formula  system  method  remark  log10 of the Eyring rate per bond in s⁻¹ (80 °C, 1 mol/L of etchant)
Ge-H oxidation of Ge(GeH3)3-H (Ge cluster model) by CH3COOOH(aq)  3 further explicit waters, etchant at 1 mol/L, one-step oxidation  LC-ωPBE-D3(BJ)/SMD//B3LYP-D4  this method missed its lab check; the change with temperature is unreliable; B3LYP-D4 and ωB97M-V disagree, so the saddle may be misplaced; ωB97M-V's barriers for Ge and SiGe are far above those from measured etch rates  -8.5